Simulation summary

| crystal | space group | case | functional | remark | calculated gap between the highest occupied and lowest unoccupied levels [eV] |
|---|---|---|---|---|---|
| ordered RuGe0.25Si0.75 | #146 | Mn-for-Ru substitution (Mn_Ru) (next to 1 Ge, 6 Ru and 6 Si), 25% Mn doping | r2SCAN | doubtful: the moment doesn't fit the electron count, so bands are partly filled on this k-mesh | 0.000 |
| InGaAl2Se6 | #146 | - | PBE+D3(BJ) | - | 0.169 |
| In2Ga3PAs4 | #8 | - | PBEsol | - | 0.000 |
| ordered Sn0.125Si0.375Ge0.5 | #215 | - | LDA | - | 0.197 |
| Mo4S4SeTe3 | #156 | vanadium-for-Mo substitution (next to 6 S), 25% V doping | LDA | doubtful: the moment doesn't fit the electron count, so bands are partly filled on this k-mesh | 0.000 |
| W2MoSi6 | C222 | neutral Si vacancy (next to 3 Mo, 5 Si and 2 W), 36-atom cell | PBEsol | - | 0.000 |
| Ta2O5 | #59 | N-for-O substitution (N_O) (site 3 of 3), 5% N doping | HSE06@PBE | - | 2.439 |
| SnSi2Ge3 | #119 | (001) biaxial strain, ε∥ = +1% | optB86b-vdW | - | 0.145 |